DFT results

When crednerite CuMnO2 is calculated with r2SCAN0, the formation energy is -1.55 eV/atom.
We ran LAK on ZrCl4 (P2/c) and found that its formation energy is -2.20 eV/atom. In the lab, ZrCl4 (P2/c) shows a formation enthalpy of -979.8 kJ/mol (monoclinic, 298 K).